{"formula": "trigonal IrRu", "sg": "P-3m1, #164", "case": "(0001)-plane biaxial strain: -2%", "xc": "rev-vdW-DF2", "remark": "doubtful: the average over energy may be far from the value at the Fermi level itself, and can even change the other way", "electronic DOS in a window of about ±0.2 eV centered on the Fermi energy [states/eV per atom]": 0.896}
{"formula": "tetragonal ordered ZrW₀.₅Mo₀.₅", "sg": "P4mm, #99", "xc": "DFT-PBEsol", "electronic DOS in a window of about ±0.2 eV centered on the Fermi energy [states/eV per atom]": 0.988, "mean magnitude of the group velocity on the Fermi surface [10⁵ m/s]": 3.791}